Simulation summary

formula; symmetry; system; method; remark; E_surf [J/m^2]; lab value
pyrite-type PtP2; Pa-3; (001) surface, 11.4 Å film; GGA-PBE; doubtful: it includes the strain energy of another functional's geometry; 1.4; -
SrBi2O6; P-31m; (11-20) surface, 5.6 Å film; r2SCAN meta-GGA; -; 1.0; -
Mg2Cd3Te5; R3m; (11-20) surface, 4.6 Å film; GGA-PBEsol; -; 0.3; -
laurite (ruthenium disulphide); -; (001) face, 11.2 Å film; DFT-LDA; doubtful: it includes the strain energy of another functional's geometry; 1.5; -
Ta3CN2; Amm2; (010) surface, 9.2 Å film; MACE-MPA-0 (machine-learned potential); -; 2.3; -
2H-elemental silver; -; (0001) face, 4.7 Å film; GGA-PBE; doubtful: it includes the strain energy of another functional's geometry; 0.7; Ag (Fm-3m): mean surface energy = 1.14 J/m² (crystal-vapour)
Fe2Co2Ni; C2/m; (001) surface, 10.9 Å film; PET-OMat-S (machine-learned potential); -; 2.6; -
ZrTa3C4; P21/m, monoclinic; (010) face, 4.8 Å film; r2SCAN meta-GGA; -; 3.7; -